Simulation summary

With r²SCAN, we obtain for ordered SrAg$_{2}$GaSn$_{0.5}$Si$_{0.5}$ (space group C2) a density of states within about 0.4 eV of the Fermi level of 0.373 states/eV per atom and a highest zone-centre vibration of the computed cell of 251.9 cm⁻¹.
With GGA-PBEsol, we obtain for InScCu2 (space group Immm) a density of states within about 0.4 eV of the Fermi level of 0.373 states/eV per atom and a highest zone-centre vibration of the computed cell of 239.1 cm⁻¹.
With r²SCAN+SOC, we obtain for In$_{2}$Al$_{2}$N$_{3}$As (space group Pm) a density of states within about 0.4 eV of the Fermi level of 0.116 states/eV per atom.
Calculations on MnBeGeSiAs$_{4}$ (space group I$\bar{4}$) with BLYP yield a density of states within about 0.4 eV of the Fermi level of 0.193 states/eV per atom, a spin polarisation near the Fermi level of -12.59 % and a largest spin moment on one atom of 3.966 μB.